First-principles data

* Li2Be2SiTe5 [#5]: DFT (r2SCAN) me* 0.97 m₀
* PbCdF4 [R-3m]: DFT (r2SCAN) atomic volume 15.1 Å3/atom